Simulation summary

SnWS4 [No. 187] was studied in r2SCAN+rVV10, where its mean density of states in a window of roughly ±0.2 eV centred on EF equals 0.059 states/eV per atom.
Pb2HgSnTe4 [P4mm] was studied in BLYP+SOC, where its mean density of states in a window of roughly ±0.2 eV centred on EF equals 0.345 states/eV per atom.
RuRh3Pt4 [No. 123] was studied in r2SCAN, where its mean density of states in a window of roughly ±0.2 eV centred on EF equals 1.170 states/eV per atom.
Within PBEsol, W4Nb3 [No. 160] is found to have a mean density of states in a window of roughly ±0.2 eV centred on EF of 0.491 states/eV per atom, a Voigt–Reuss–Hill shear modulus of 101.9 GPa, a Young's modulus (Voigt–Reuss–Hill average) of 270.4 GPa, an elastic constant C11 of 390.6 GPa, an elastic constant C12 of 188.4 GPa and an elastic constant C13 of 203.0 GPa.
CaLiScIn [No. 216] (using the CaMgScIn cell parameters) was studied in LDA (VWN), where its mean density of states in a window of roughly ±0.2 eV centred on EF equals 0.760 states/eV per atom and its average electron speed at the Fermi level equals 2.901 10⁵ m/s.
Within optPBE-vdW, Al5N3P2 [No. 166] is found to have a mean density of states in a window of roughly ±0.2 eV centred on EF of 0.180 states/eV per atom.
Within PBEsol, MgScNiCu [F-43m] is found to have a mean density of states in a window of roughly ±0.2 eV centred on EF of 0.690 states/eV per atom, an average electron speed at the Fermi level of 5.255 10⁵ m/s, a Voigt–Reuss–Hill shear modulus of 41.31 GPa, a Young's modulus (Voigt–Reuss–Hill average) of 108.7 GPa, an elastic constant C11 of 136.1 GPa and an elastic constant C12 of 79.75 GPa.
Nb3CrC4 [No. 221] (biaxially strained by +1% in the (001) plane) was studied in LAK, where its mean density of states in a window of roughly ±0.2 eV centred on EF equals 0.287 states/eV per atom, its spin polarization near EF equals -1.82 % and its highest spin moment of any atom equals 2.555 Bohr magnetons.
Within HSE06, NbW4Mo [No. 12] (uniaxial [010] strain of +3%) is found to have a mean density of states in a window of roughly ±0.2 eV centred on EF of 0.282 states/eV per atom, an E_strain of 14.83 meV per atom and a stress along the uniaxial loading direction (positive for tension) of 9.593 GPa.
Within PBEsol, AgGaTe2 [R-3m] is found to have a mean density of states in a window of roughly ±0.2 eV centred on EF of 0.537 states/eV per atom, an average electron speed at the Fermi level of 7.136 10⁵ m/s, an isotropically averaged Drude plasma energy of 5.910 eV, an ωp (basal plane) of 6.032 eV, a free-carrier plasma energy in the c direction of 5.657 eV and a product of resistivity and electron mean free path, averaged over directions of 11.26 10⁻¹⁶ Ω m².
Within SG4, BaMg2Cu2 [No. 139] is found to have a mean density of states in a window of roughly ±0.2 eV centred on EF of 0.578 states/eV per atom.
Within AM05, Zr4AuZn3 [No. 123] is found to have a mean density of states in a window of roughly ±0.2 eV centred on EF of 0.654 states/eV per atom.
TiNbSnC [P-3m1] (on the lattice of TiNbGaC) was studied in PBEsol, where its mean density of states in a window of roughly ±0.2 eV centred on EF equals 0.418 states/eV per atom.
molybdenum mononitride (MoN) [No. 194] (biaxially strained by +2.4% in the (10-10) plane) was studied in rMS-RPBEl, where its mean density of states in a window of roughly ±0.2 eV centred on EF equals 0.383 states/eV per atom, its E_strain equals 25.96 meV per atom and its direction-averaged in-plane stress σip (positive for tension) equals 17.01 GPa.
Within PBEsol, hexagonal InFeO3 [P63/mmc] (at 6 GPa) (remark: not the ground state) is found to have a mean density of states in a window of roughly ±0.2 eV centred on EF of 0.655 states/eV per atom, a spin polarization near EF of -83.78 % and a highest spin moment of any atom of 2.265 Bohr magnetons.
Ir2InGa [P4/mmm] was studied in LDA, where its mean density of states in a window of roughly ±0.2 eV centred on EF equals 0.342 states/eV per atom and its average electron speed at the Fermi level equals 7.066 10⁵ m/s.
Within r2SCAN+SOC, In4N3Sb [Pmm2] is found to have a mean density of states in a window of roughly ±0.2 eV centred on EF of 0.168 states/eV per atom.
Ti3Pt5 [No. 123] was studied in PBEsol, where its mean density of states in a window of roughly ±0.2 eV centred on EF equals 0.477 states/eV per atom.
Within vdW-DF-cx, Hf2PtPd [No. 65] (using the Ti2PtPd cell parameters) is found to have a mean density of states in a window of roughly ±0.2 eV centred on EF of 0.697 states/eV per atom and an average electron speed at the Fermi level of 6.016 10⁵ m/s.
CoPt5 [P-62m] was studied in r2SCAN (remark: doubtful: the run may have ended in a false, metastable or unconverged electronic or spin state), where its mean density of states in a window of roughly ±0.2 eV centred on EF equals 1.055 states/eV per atom and its spin polarization near EF equals -53.89 %.
MgCdHgMnO4 [Cm] was studied in LDA (remark: not the ground state), where its mean density of states in a window of roughly ±0.2 eV centred on EF equals 0.190 states/eV per atom, its spin polarization near EF equals 58.84 % and its highest spin moment of any atom equals 4.352 Bohr magnetons.
Within r2SCAN, ZrNb3Al2C2 [No. 156] is found to have a mean density of states in a window of roughly ±0.2 eV centred on EF of 0.373 states/eV per atom.
ordered PdIn0.5Ga0.5 [No. 123] was studied in LAK (remark: doubtful), where its mean density of states in a window of roughly ±0.2 eV centred on EF equals 0.398 states/eV per atom and its average electron speed at the Fermi level equals 7.075 10⁵ m/s.
MnNi7 [No. 225] was studied in HSE06 (remark: doubtful: the cells may be in different spin or electronic states, so their differences needn't come from the stated change), where its mean density of states in a window of roughly ±0.2 eV centred on EF equals 0.359 states/eV per atom, its spin polarization near EF equals -30.12 % and its highest spin moment of any atom equals 3.923 Bohr magnetons.